First-principles data

CaBiO(PO4) (P21/c) / r2SCAN+rVV10 / bulk modulus B_0: 70 GPa
RuAlO4 (#13) / r²SCAN / V/N: 9.6 Å3/atom